Computed values

ωB97M-V//ωB97X-D3(BJ) run on gas-phase cleavage of the parent ion SeH(SH)⁺ into the fragment ion Se(SH)⁺ and atomic H (remark: not checked against measurements; a ground state's spin is unsure) finished: energy change on dissociation at 0 K = 3.15 eV
ωB97M-V//ωB97X-D3(BJ) run on gas-phase dissociation WO2(OMe)2⁺ → WO(OMe)2⁺ + O (remark: not checked against measurements) finished: energy change on dissociation at 0 K = 4.04 eV
ωB97M-V//ωB97X-D3(BJ) run on gas-phase fragmentation of the VF4⁻ anion to VF3⁻ and atomic fluorine (remark: not checked against measurements) finished: energy change on dissociation at 0 K = 5.94 eV
ωB97M-V//ωB97X-D3(BJ) run on the gas-phase dissociation AlMe2(OH)⁻ → AlMe2⁻ + OH (remark: not checked against measurements; the ion is at best metastable) finished: energy change on dissociation at 0 K = 4.52 eV
ωB97M-V//ωB97X-D3(BJ) run on gas-phase fragmentation of the AlH2⁻ anion to AlH⁻ and atomic hydrogen (remark: not checked against measurements) finished: energy change on dissociation at 0 K = 2.98 eV
ωB97M-V//ωB97X-D3(BJ) run on gas-phase dissociation GeMe2(OMe)⁺ → GeMe2⁺ + OCH3 (remark: not checked against measurements) finished: energy change on dissociation at 0 K = 4.11 eV
ωB97M-V//ωB97X-D3(BJ) run on gas-phase dissociation ZrCpBr2⁻ → ZrCpBr + Br⁻ (remark: not checked against measurements; a ground state's spin is unsure) finished: energy change on dissociation at 0 K = 2.31 eV
ωB97M-V//ωB97X-D3(BJ) run on gas-phase dissociation Hguan⁺ → (CH3)2NC(NH)NCH(CH3)2⁺ (rearranged) + iPr, parent molecule: N,N'-diisopropyl-N'',N''-dimethylguanidine (remark: not checked against measurements) finished: energy change on dissociation at 0 K = 1.62 eV
ωB97M-V//ωB97X-D3(BJ) run on gas-phase fragmentation [As(O)H]⁺ (rearranged structure) → H⁺ + AsO (remark: not checked against measurements) finished: energy change on dissociation at 0 K = 7.89 eV
ωB97M-V//ωB97X-D3(BJ) run on the gas-phase dissociation Mo(CO)2(PH3)⁺ → Mo(CO)2⁺ + PH3 (remark: not checked against measurements; unsure, as CCSD(T) disagrees; a ground state's spin is unsure) finished: energy change on dissociation at 0 K = 1.54 eV
ωB97M-V//ωB97X-D3(BJ) run on gas-phase dissociation [(AlI3)2]⁺ (rearranged) → AlI3⁺ + AlI3 (remark: not checked against measurements) finished: energy change on dissociation at 0 K = 1.94 eV
ωB97M-V//ωB97X-D3(BJ) run on gas-phase dissociation SiH2(SMe2)⁺ → SiH2 + Me2S⁺ (remark: not checked against measurements) finished: energy change on dissociation at 0 K = 2.62 eV